Simulation summary

1. Mg2Ag4Ga (No. 1): r²SCAN average volume per atom 17.8 A^3/atom
2. CsMnIn2Br5 (I4/mcm): r2SCAN+U+rVV10 hole effective mass in the ab plane 0.64 m_e, c-axis hole effective mass 12 m_e